DFT (r2SCAN) run on amorphous oxide of Ga and Zn in the atomic ratio 1:2, Zn atom (bonded to 4 O; 3.00 Å from the defect) at interstitial H (charge -1; as a hydroxyl; nearest metals Ga at 2.4 Å, Ga at 2.6 Å, Zn at 2.6 Å, Zn at 2.8 Å and Zn at 3.0 Å) (remark: such values missed their lab check; a learned potential made the glass; metals trap two of the electrons, and in HSE06 such forms are almost never as stable as charge +1) finished: ⁶⁷Zn C_Q = 24.8 MHz, asymmetry parameter of the nuclear quadrupole interaction = 0.03
LAK on r2SCAN geometries run on non-crystalline In–Ga–Zn oxide with [In]:[Ga]:[Zn] = 2:1:3, Zn atom (bonded to 4 O at 1.98 to 2.09 Å), undefected host, quenched structure no. 7 (remark: such values missed their lab check; a learned potential made the glass) finished: ⁶⁷Zn C_Q = -18.0 MHz
LAK on r2SCAN geometries run on non-crystalline In–Ga–Zn oxide with [In]:[Ga]:[Zn] = 1:3:2, Zn atom (bonded to 4 O; 3.08 Å from the defect) at interstitial H (charge +1; as a hydroxyl; nearest metals Ga at 2.4 Å, Zn at 2.6 Å, Ga at 2.7 Å, Ga at 2.9 Å and Zn at 3.0 Å) (remark: such values missed their lab check; a learned potential made the glass; the sign means little, as η is near 1) finished: ⁶⁷Zn C_Q = -8.1 MHz
DFT (r2SCAN) run on non-crystalline In–Ga–Zn oxide with [In]:[Ga]:[Zn] = 2:1:2, Zn atom (bonded to 5 O; 3.54 Å from the defect) at interstitial H (charge +1; as a hydroxyl; nearest metals Zn at 2.4 Å, In at 2.7 Å, In at 2.7 Å, In at 2.8 Å and Zn at 2.9 Å) (remark: such values missed their lab check; a learned potential made the glass) finished: ⁶⁷Zn C_Q = 35.3 MHz, asymmetry parameter of the nuclear quadrupole interaction = 0.58